Simulation summary

Formula & Space group & Theory & Mass per unit volume [g/cm³] & Mean nearest-neighbour distance [Å] & Lattice parameter along the a axis [Å] & Lattice parameter b [Å] & Unit-cell edge length c [Å] & ⟨d$_{NN}$⟩ (Pt site, 12-fold coordination) [Å] \\
\hline
orthorhombic Pt$_{3}$Co$_{2}$Rh$_{2}$Ir & Fmmm, #69 & DFT-PBEsol & 16.93 & 2.670 & 7.546 & 7.555 & 7.578 & 2.673 \\